Crystal  Symmetry  System  Method  Remark  Surface energy [J/m2]
Fe5Ga  C2/m  (100) surface, 10.3 Å film  PBEsol  -  2.81
TiCoSn  Pnma  (100) surface, 12.4 Å film  LDA  doubtful: it includes the strain energy of another functional's geometry  1.87
MgAuZn2  I-4m2  (100) facet, 8.1 Å thick film  AM05  -  1.35
AgSnInSe3  Cmcm  (110) surface, 11.3 Å film  r2SCAN+rVV10  -  0.52
AgAl  Fd-3m  (001) facet, 10.0 Å thick film  MS-PBEl  doubtful: it includes the strain energy of another functional's geometry  1.11
BaPdZn2  Cmcm  (001) facet, 11.3 Å thick film  HSE06  doubtful: it includes the strain energy of another functional's geometry  0.67
Hf3Rh2CuGaAl2  Amm2  (010) facet, 12.4 Å thick film  r2SCAN  -  2.32
MgPb3S3Se  Cm  (010) facet, 4.1 Å thick film  r2SCAN  -  0.22